PBEsol ΔSCF on r2SCAN+rVV10 geometries gives a Br atom (in Br3Si; bonded to Si; one of 3 alike) of reacted SiBr4 (split into Br3Si (on O) and Br (on Hf)) on amorphous HfO₂ with 6.7 OH groups/nm² (at a coverage of 0.84/nm²) (remark: not checked against measurements; one small patch, and a learned potential made the glass; other products may be lower) an EB(Br 3d5/2) − EB(Br 3d5/2, Br bonded to Si in SiBr₄ gas) of -2.05 eV.